With PBEsol, we obtain for zinc blende GaN doped with 16.7% Sb on the cation sites (fully relaxed, single Ga40Sb8N48 SQS) (remark: not checked against measurements; sensitive to the k-mesh or electronic state) an energy relative to the wurtzite phase of 1.6 meV per formula unit.

Calculations on a defect pair of Au on a lattice site and Te on a lattice site (Au(Si)–Te(Si)) in silicon (energetically preferred configuration in each charge state) with DD-r²SCAN yield a defect relaxation volume in charge state -1 at EF = E_VBM of 15.9 Å3, a relaxation volume ΔV_rel of the -1 charge state, Fermi energy at the conduction band edge of 18.6 Å3, a slope of defect formation energy vs. (001) biaxial tensile strain, charge state -1, Fermi level at VBM of -124 meV/%, a dE_f/dε for uniaxial stress ∥ [110] (ε > 0 in tension, q = -1, EF = E_VBM, min. over orientations) of -64 meV/% and a maximum strain derivative of the defect formation energy over orientations, uniaxial tension along [110], charge state -1, Fermi level at the VBM of -53 meV/%.